Calculated properties

Task: estimate the PBEsol ΔSCF on r²SCAN geometries result for the Ge–Zr complex (Ge_Al–Zr_Al) in sapphire (Al2O3) (charge 0, atom: O with 2 Al at 1.78 Å and 1 Zr at 2.05 Å, 2.0 Å from the defect) (remark: such values missed their lab check).
Answer: core-level O 1s binding-energy shift (relative to the perfect crystal) -0.96 eV

Q: What does PBEsol ΔSCF on r²SCAN+rVV10 geometries give for a C atom (bonded to H, 2 C and Ru, and to Pd of the surface) of intact adsorbed Ru(EtCp)2 on bare Pd(111) (coverage 0.95 per nm²) (remark: its lab check passed, but had no case like this; partly dissociated, with a bond stretched by over 18%)?
A: The core-level C 1s binding energy (from the Fermi level, calibrated to one measured line) is 284.42 eV.

Task: estimate the HSE06 on r²SCAN geometries result for an O atom (bonded to 1 In and 2 Ga; 2.95 Å from the defect) at interstitial H (charge +1; as a hydroxyl; nearest metals Ga at 2.3 Å, In at 2.4 Å, Ga at 2.6 Å, In at 3.0 Å and In at 3.4 Å) in a-In-Ga-O (cation ratio In:Ga = 2:1) (remark: such values missed their lab check; a learned potential made the glass).
Answer: quadrupole coupling C_Q of ¹⁷O 5.76 MHz

Task: estimate the RPBE result for Ti at the coincidence-site-lattice interface Rh(111)/bcc Ta(110) (one solute atom per 0.75 nm², matched at 6:5 surface cells, rotated by 19.5°, Ta strained by -0.4% and -2.4%) (remark: the same calculation in r2SCAN missed its lab check; an idealized interface, with no sites tried inside the Ta; the conductor would break within itself first).
Answer: Rice-Wang change in the work of separation per solute atom (negative if embrittling) (solute on the Ta fracture surface) 2.86 eV